Calculated properties

With HSEsol, we obtain for Al2SeTe2 (Imm2) a magnetic moment of 0.0 μB/atom. With r2SCAN+U, we obtain for CuCr2O7 (Cmcm) a magnetic moment of 0.0 μB/atom.